DFT results

| formula | case | theory | remark | IR band intensity per simulation cell (electric field along the surface normal) [km/mol] |
|---|---|---|---|---|
| α-cristobalite SiO2(101) slab bearing 4.9 single silanols (≡Si-OH) per square nanometer of surface | band of the umbrella of CH3 bonded to In (2 modes per cell) at the reacting site after the step O-H* + InMe3 → O-InMe2* + CH4, 1.6 nm² surface cell | rev-vdW-DF2 | not checked against measurements; the product may have lower forms | 0.9 |
| Si(100)-(2×1), with one H on each dimer atom | band of the rock of CH3 bonded to Al (the 2nd highest in wavenumber of 3 such; 2 modes per cell) at the reacting site after the step Si-H* + AlMe3 → Si-AlMe2* + CH4, 1.2 nm² cell | rev-vdW-DF2 | not checked against measurements; the product may have lower forms | 0.3 |